Calculated properties

Sn2Se3 (space group R-3m) / rVV10 / formation enthalpy -0.34 eV atom⁻¹
HgPb₃Se₂Te₂ (space group R3m, No. 160) / DFT-PBEsol / formation enthalpy -0.34 eV atom⁻¹